Calculated properties

At the harmonic transition-state theory on r2SCAN+rVV10//rev-vdW-DF2 level, the reaction Ni(CH2CHCH2)(Cp)* → Ni(CH2CHCH)(Cp)* + H* on Ni/Si-terminated NiSi(010) (axes b < a < c) (remark: the same calculation in rev-vdW-DF2 missed its lab check on barriers; an adsorbate's ring lies on the surface, and has nearly left its metal) shows a log10 kb (s⁻¹ per site, unit coverages) at 300 °C of -1.1.

According to RPBE, trigonal silicon nitride (P31c) (α-Si₃N₄-type, uniaxial-stress tension in the [10-10] direction, remaining stresses relaxed) has a Cauchy stress at 15% tensile strain of 45.1 GPa, a Cauchy stress at 16.9% tensile strain of 47.2 GPa, a Cauchy stress at 17.5% tensile strain of 47.1 GPa, a Cauchy stress at 18.1% tensile strain of 46.8 GPa and a Cauchy stress at 18.8% tensile strain of 39.5 GPa.